Computed values

W₅Nb₄ (I4/mmm, #139), +1.2% uniaxial deformation along [110]; PBEsol; density of states within about 0.2 eV of the Fermi energy: 0.567 states/eV per atom; E_strained − E_unstrained: 1.831 meV per atom; σ (uniaxial, tension positive): 2.810 GPa
OsTa₃ (Pm-3n, #223), +1.5% uniaxial deformation along [110]; LDA; density of states within about 0.2 eV of the Fermi energy: 0.597 states/eV per atom
Cu₄Zr₄Si₃Ge (Pm, #6); PBEsol; density of states within about 0.4 eV of the Fermi energy: 0.445 states/eV per atom
MnP₂Se₂ (P-3m1, #164); rMS-RPBEl (remark: doubtful: it includes the strain energy of another functional's geometry); E_form: 0.18 eV per atom
Al₃Ru₄Ti (Cmcm, #63); r2SCAN; mass per unit volume: 8.159 g/cm^3; nearest-neighbor distance averaged over all atoms: 2.594 Å; lattice parameter a: 6.000 Å; b-axis lattice constant: 12.00 Å; cell length c: 6.025 Å
GaAlBP3 (Imm2); PBEsol; E_form: -0.27 eV per atom
Hg₃BeS₄ (P-43m, #215); rSCAN; threshold energy for strong absorption (10 per micrometer): 2.350 eV; 589 nm reflectivity: 26.35 %; index of refraction at 589 nm: 3.061; extinction coefficient at 589 nm: 0.362; index of refraction at 193 nm: 2.295; extinction coefficient at 193 nm: 1.476
RuCo2NiSi2 (P3m1); PBEsol; single-crystal elastic constant C44: 73.78 GPa; Poisson's ratio (Voigt–Reuss–Hill average): 0.382; polycrystalline P-wave velocity: 6.335 km/s; transverse elastic wave velocity in the polycrystal: 2.769 km/s; ΘD (elastic): 418.2 K
GaIn₄As₃Sb₂ (Imm2, #44); MACE-MPA-0 (machine-learned potential); volume per atom: 24.7 Å^3/atom
GeSb₆S₁₀ (R-3m, #166); B3PW91; calculated energy band gap: 1.23 eV
SnTe₂ (P6₃mc, #186); SCAN+rVV10 (remark: doubtful: it relaxed to a cell whose proportions differ from the given one's by over 8%); volume per atom: 30.7 Å^3/atom
NiPt₂ (Cmcm, #63); AM05 (remark: doubtful: it includes the strain energy of another functional's geometry); E_form: -0.06 eV per atom
AgNaTe (Cmme, #67); DD-r2SCANH; calculated energy band gap: 2.90 eV
K₂TeBr₄I₂ (C2/m, #12); HSE06; electron band mass: 0.66 m0
Pb2Hg2SSe3 (P3m1); HSE06; calculated smallest valence-to-conduction band gap at the same k-point: 1.194 eV
HfAg₂Rb₂Te₄ (C2/m, #12), +2% biaxial strain parallel to (001), zero out-of-plane strain; ωB97X; calculated energy band gap: 4.99 eV